{"compound": "amorphous In-Ga-O with In:Ga = 1:5", "system": "O atom (bonded to 1 In and 2 Ga; 1.70 Å from the defect) at interstitial H (charge -1; as a hydroxyl; nearest metals Ga at 2.4 Å, In at 2.6 Å, Ga at 2.6 Å, Ga at 2.9 Å and In at 3.2 Å)", "method": "LAK on r2SCAN geometries", "remark": "such values missed their lab check; a learned potential made the glass; metals trap two of the electrons, and in HSE06 such forms are almost never as stable as charge +1; includes a lasting rearrangement of the glass", "¹⁷O QCC (C_Q) [MHz]": 4.25}
{"compound": "amorphous Ga-Zn-O with Ga:Zn = 2:1", "system": "O atom (bonded to 2 Ga and 1 Zn; 2.62 Å from the defect) at an O vacancy holding one H (charge +1; as H on metal; the missing O was bonded to 2 Ga and 1 Zn; nearest metals Ga at 1.6 Å, Zn at 2.4 Å, Ga at 2.4 Å, Ga at 3.1 Å and Ga at 3.1 Å)", "method": "HSE06 on r2SCAN geometries", "remark": "such values missed their lab check; a learned potential made the glass", "¹⁷O QCC (C_Q) [MHz]": 5.82}
{"compound": "amorphous indium gallium zinc oxide with an atomic ratio of In:Ga:Zn = 2:1:2", "system": "O atom (bonded to 2 Ga and 1 Zn; 3.36 Å from the defect) at two interstitial H from a split H2 (charge 0; as one H on metal and a hydroxyl; the metals nearest to either H are In at 1.9 Å, Zn at 2.4 Å, Zn at 2.4 Å, Zn at 2.5 Å and Zn at 2.5 Å)", "method": "HSE06 on r2SCAN geometries", "remark": "such values missed their lab check; a learned potential made the glass", "¹⁷O QCC (C_Q) [MHz]": 3.95}
{"compound": "amorphous In-Ga-Zn oxide (In:Ga:Zn = 4:2:3)", "system": "O atom (bonded to 3 In and 1 Zn; 2.93 Å from the defect) at an O vacancy (charge +2; the missing O was bonded to 4 In; nearest metals In at 2.3 Å, In at 2.5 Å, In at 2.6 Å, Zn at 3.2 Å and In at 3.4 Å)", "method": "HSE06 on r2SCAN geometries", "remark": "such values missed their lab check; a learned potential made the glass", "¹⁷O QCC (C_Q) [MHz]": 3.09}
{"compound": "amorphous indium gallium zinc oxide with an atomic ratio of In:Ga:Zn = 1:1:4", "system": "O atom (bonded to 1 In, 2 Ga and 1 Zn; 2.83 Å from the defect) at an O vacancy holding one H (charge -1; as H on metal; the missing O was bonded to 1 In and 2 Zn; nearest metals Zn at 1.6 Å, Zn at 1.8 Å, In at 1.8 Å, Zn at 2.8 Å and In at 2.9 Å)", "method": "r2SCAN", "remark": "such values missed their lab check; a learned potential made the glass; metals trap two of the electrons, and in HSE06 such forms are almost never as stable as charge +1", "¹⁷O QCC (C_Q) [MHz]": 3.28, "asymmetry η_Q of the quadrupole coupling tensor": 0.26}
{"compound": "Ga2O3 in the amorphous state", "system": "O atom (bonded to 3 Ga; 3.49 Å from the defect) at interstitial H (charge +1; as a hydroxyl; nearest metals Ga at 2.4 Å, Ga at 2.5 Å, Ga at 2.8 Å, Ga at 3.0 Å and Ga at 3.1 Å)", "method": "r2SCAN", "remark": "such values missed their lab check; a learned potential made the glass; includes a lasting rearrangement of the glass", "¹⁷O QCC (C_Q) [MHz]": 4.52, "asymmetry η_Q of the quadrupole coupling tensor": 0.28}
{"compound": "amorphous In-Ga oxide (In:Ga = 3:1)", "system": "O atom (bonded to 3 In at 2.01 to 2.05 Å), defect-free, quenched sample 5", "method": "r2SCAN", "remark": "such values missed their lab check; a learned potential made the glass", "¹⁷O QCC (C_Q) [MHz]": 5.00, "asymmetry η_Q of the quadrupole coupling tensor": 0.36}
{"compound": "amorphous Ga-Zn oxide (Ga:Zn = 1:1)", "system": "O atom (bonded to 3 Ga; 3.50 Å from the defect) at an O vacancy holding one H (charge -1; as H on metal; the missing O was bonded to 1 Ga and 2 Zn; nearest metals Zn at 1.5 Å, Zn at 2.1 Å, Ga at 2.7 Å, Ga at 2.9 Å and Ga at 3.4 Å)", "method": "LAK on r2SCAN geometries", "remark": "such values missed their lab check; a learned potential made the glass; metals trap two of the electrons", "¹⁷O QCC (C_Q) [MHz]": 4.78}
{"compound": "amorphous In-Zn oxide (In:Zn = 1:5)", "system": "O atom (bonded to 1 In and 3 Zn; 2.92 Å from the defect) at an O vacancy holding one H (charge +1; as H on metal; the missing O was bonded to 4 Zn; nearest metals Zn at 1.9 Å, Zn at 2.0 Å, Zn at 2.1 Å, Zn at 2.1 Å and Zn at 3.5 Å)", "method": "HSE06 on r2SCAN geometries", "remark": "such values missed their lab check; a learned potential made the glass", "¹⁷O QCC (C_Q) [MHz]": 2.98}
{"compound": "amorphous indium gallium zinc oxide with an atomic ratio of In:Ga:Zn = 2:1:3", "system": "O atom (bonded to 1 In and 4 Zn; 3.89 Å from the defect) at an O vacancy (charge 0; the missing O was bonded to 2 In and 2 Zn; nearest metals Zn at 1.4 Å, In at 1.8 Å, Zn at 1.9 Å, In at 2.5 Å and In at 3.5 Å)", "method": "LAK on r2SCAN geometries", "remark": "such values missed their lab check; a learned potential made the glass", "¹⁷O QCC (C_Q) [MHz]": 1.69}
{"compound": "amorphous indium gallium zinc oxide with an atomic ratio of In:Ga:Zn = 1:4:1", "system": "O atom (bonded to 2 Ga and 1 Zn; 2.59 Å from the defect) at an O vacancy (charge 0; the missing O was bonded to 3 Ga and 1 Zn; nearest metals Ga at 1.4 Å, Ga at 1.8 Å, Ga at 2.4 Å, Zn at 2.5 Å and Ga at 3.7 Å)", "method": "HSE06 on r2SCAN geometries", "remark": "such values missed their lab check; a learned potential made the glass", "¹⁷O QCC (C_Q) [MHz]": 6.08}
{"compound": "amorphous In-Zn-O with In:Zn = 5:1", "system": "O atom (bonded to 3 In; 3.28 Å from the defect) at an O vacancy (charge +2; the missing O was bonded to 3 In and 1 Zn; nearest metals In at 2.2 Å, In at 2.3 Å, Zn at 2.7 Å, In at 2.7 Å and In at 3.4 Å)", "method": "HSE06 on r2SCAN geometries", "remark": "such values missed their lab check; a learned potential made the glass", "¹⁷O QCC (C_Q) [MHz]": 5.08}
{"compound": "amorphous In-Zn oxide (In:Zn = 1:2)", "system": "O atom (of a hydroxyl; neighbours In at 2.22 Å (which has 6 O), In at 2.23 Å (6 O); H at 0.968 Å; 0.97 Å from the defect) at interstitial H (charge -1; as a hydroxyl; nearest metals In at 2.5 Å, In at 2.6 Å, In at 2.8 Å, In at 2.9 Å and In at 3.3 Å)", "method": "LAK on r2SCAN geometries", "remark": "such values missed their lab check; a learned potential made the glass; metals trap two of the electrons, and in HSE06 such forms are almost never as stable as charge +1; includes a lasting rearrangement of the glass", "¹⁷O QCC (C_Q) [MHz]": -7.45, "asymmetry η_Q of the quadrupole coupling tensor": 0.22}
{"compound": "amorphous Ga-Zn-O with Ga:Zn = 1:2", "system": "O atom (bonded to 1 Ga and 2 Zn at 1.82 to 1.98 Å), sample 7, generated by quenching, no defect introduced", "method": "HSE06 on r2SCAN geometries", "remark": "such values missed their lab check; a learned potential made the glass; the sign means little, as η is near 1", "¹⁷O QCC (C_Q) [MHz]": 5.03}
{"compound": "amorphous In-Ga oxide (In:Ga = 1:2)", "system": "O atom (bonded to 3 In; 3.90 Å from the defect) at interstitial H (charge +1; as a hydroxyl; nearest metals Ga at 2.4 Å, Ga at 2.5 Å, In at 2.6 Å, Ga at 2.9 Å and In at 3.3 Å)", "method": "r2SCAN", "remark": "such values missed their lab check; a learned potential made the glass; includes a lasting rearrangement of the glass", "¹⁷O QCC (C_Q) [MHz]": 5.58, "asymmetry η_Q of the quadrupole coupling tensor": 0.71}
{"compound": "amorphous indium gallium zinc oxide with an atomic ratio of In:Ga:Zn = 1:2:1", "system": "O atom (bonded to 2 Ga and 1 Zn at 1.83 to 1.99 Å), sample 6, generated by quenching, no defect introduced", "method": "r2SCAN", "remark": "such values missed their lab check; a learned potential made the glass", "¹⁷O QCC (C_Q) [MHz]": -4.80, "asymmetry η_Q of the quadrupole coupling tensor": 0.84}